{"compound": "MnNi2InN", "space_group": "P4/mmm", "method": "r²SCAN", "modulus of the nickel nuclear quadrupole coupling e²Qq/h [MHz]": 5.29, "maximum nickel nuclear quadrupole resonance (NQR) frequency [MHz]": 2.65, "EFG Vzz (In) [×10²¹ V/m²]": 3.86, "EFG asymmetry (In)": 0.00, "modulus of the indium nuclear quadrupole coupling e²Qq/h [MHz]": 72.1, "maximum indium nuclear quadrupole resonance (NQR) frequency [MHz]": 12.0}
{"compound": "Ba5Bi2O2", "space_group": "P4/mmm, tetragonal", "method": "GW (G0W0 from r2SCAN)", "theoretical electronic band gap [eV]": 1.1}